- In2Al3NSb4 in R3m: MACE-MPA-0 (machine-learned potential) (remark: without LO-TO splitting) highest optical phonon frequency at Γ 684 cm-1
- CdMgSeTe in Pmn21: DFT-r2SCAN bulk modulus B 44 GPa
- SrPbPI in Pmm2: rVV10 crystal density 4.242 g/cc, mean nearest-neighbour distance 2.913 Å, unit cell dimension a 4.313 Å, lattice parameter b 4.906 Å, unit-cell parameter c 8.375 Å, avg. NN distance at the I site (2 neighbors) 3.215 Å
- ZnScAlSe2Te2 in C2: DFT-HSE06 (remark: doubtful: it includes the strain energy of another functional's geometry) formation energy from the elements -0.96 eV per atom
- In2Ga2BAs5 in R3m: MACE-MPA-0 (machine-learned potential) C44 20.55 GPa, Poisson's ratio (Voigt–Reuss–Hill average) 0.328, empirical-model Hv 3.581 GPa, polycrystalline longitudinal elastic wave velocity v_l 4.227 km s⁻¹, polycrystalline shear wave velocity 2.140 km s⁻¹, Debye temperature Θ_D from the average sound velocity 246.9 K
- CdFeRh4Al2 in P4/mmm: r2SCAN+rVV10 density of states within about 0.2 eV of the Fermi energy 0.178 states/eV per atom, DOS spin polarization near E_F -13.61 %, highest spin moment of any atom 3.452 μB
- In5AlAs4Sb2 in P3m1: DFT-HSE06 V/N 29.6 Å³/atom
- Ga2B3N5 in Cm, (010) in-plane biaxial strain of +1.5%: DFT-HSE06 distance from N to its farthest first-shell neighbor 1.711 Å, strain perpendicular to the (010) plane -0.590 %
- BaMoF6 in R-3, strained +2.25% in shear between [11-20] and [0001]: DFT-r2SCAN net magnetization 0.25 Bohr magnetons per atom
- Fe6InGe in P4/mmm: PET-OMat-S (machine-learned potential) formation energy from the elements 0.04 eV per atom
- Sr2BiSbO2S3 in P-1, P-1-ordered, unlike-pair fraction 60%: vdW-DF-C09 (remark: doubtful: it includes the strain energy of another functional's geometry) energy relative to the Cm ordering 4.159 meV per atom
- Co6PtNi in C2/m: PET-OMat-S (machine-learned potential) bulk modulus B 164 GPa
- 211 MAX phase Nb2AlC: RPA@r2SCAN formation energy from the elements -0.60 eV per atom
- TiRhCoGe in R3m, (0001) in-plane biaxial strain of +0.8%: DFT-PBEsol (remark: doubtful) harmonic average of the effective mass of holes over crystal directions 0.465 mₑ
- ordered Sn0.5Ge0.5O2 in Cmmm, under biaxial strain of +2.4% in the (100) plane, other dimensions fixed: GW (G0W0@HSE06) calculated bandgap 3.04 eV
- Cr2TiW2N5 in P3m1, under biaxial strain of +2% in the (0001) plane, other dimensions fixed: PET-OMat-S (machine-learned potential) strain-induced change in total energy 14.04 meV per atom, ⟨σ_∥⟩ (tension positive) 11.34 GPa